the reaction CHNH2* → CNH2* + H* on Al-terminated RuAl(100) was studied in harmonic transition-state theory on optB88-vdW//rev-vdW-DF2 (remark: the same calculation in rev-vdW-DF2 missed its lab check on barriers), where its log10 of the forward rate constant in s⁻¹ at 200 °C equals 3.1, its log10 of the forward rate constant in s⁻¹ at 300 °C equals 4.8, its log10 of the forward rate constant in s⁻¹ at 400 °C equals 6.1 and its 300 °C reverse rate constant per site at unit coverages, log10(k/s⁻¹) equals 8.0.

Within HSE06 on r2SCAN geometries, an O atom (bonded to 1 In and 2 Ga at 1.80 to 2.21 Å) in amorphous In-Ga-Zn oxide (In:Ga:Zn = 1:3:2) (defect-free, quenched sample 2) (remark: such values missed their lab check; a learned potential made the glass) is found to have a C_Q(¹⁷O) of 5.75 MHz.